- Mo5Ru3 (Cmmm): optB88-vdW atomic volume 15.3 Å^3/atom
- 2H-tin disulfide, ε_[11-20] = +0.8%, uniaxial: HSE06+D3(BJ) atomic volume 21.8 Å^3/atom
- full-Heusler Ba2AuSb: MS0 atomic volume 35.1 Å^3/atom
- BaGeAs2O8 (C2/m), -3% biaxial strain in the (001) plane: r2SCAN+D3(BJ)-ATM atomic volume 13.2 Å^3/atom
- LaYSc2Au4Ga4 (C2/m): PBEsol atomic volume 19.8 Å^3/atom
- Ti4AuAsC2 (P-6m2): MACE-MPA-0 (machine-learned potential) atomic volume 13.6 Å^3/atom
- ScCu4In (F-43m): HSE06 atomic volume 14.8 Å^3/atom
- ZrSnSe4 (P2/m): HSE06+D3(BJ) atomic volume 24.4 Å^3/atom
- KRbTiF4Cl2 (Cm): PBE0 atomic volume 21.4 Å^3/atom
- Cd4S3Te (Amm2): PET-MAD-S 1.6 (machine-learned potential) atomic volume 27.6 Å^3/atom
- CsRbTl2Hg2S4 (P2): r2SCAN atomic volume 35.1 Å^3/atom
- CsK2Sb (Fm-3m): r2SCAN atomic volume 40.4 Å^3/atom